{"formula": "freestanding HfO₂ membrane with (1̄01) faces and 8 cation layers, derived from the monoclinic P21/c polymorph", "case": "peroxide-type oxygen adsorption on both sides, 3 O per side per 35 Å² cell", "xc": "LDA on r2SCAN+rVV10 geometries", "remark": "not checked against measurements", "E_surf (mean of both faces, relative to the crystal and free O2 at 0 K) [J m-2]": 1.85, "relative energy (references: bulk monoclinic P21/c and free O₂, 0 K) [meV per cation]": 501.6, "energy to add oxygen from O₂ to the adsorbate-free film as peroxide, per added atom (negative if downhill) [eV]": 0.101, "absolute vacuum-level difference between the two surfaces [eV]": 0.00}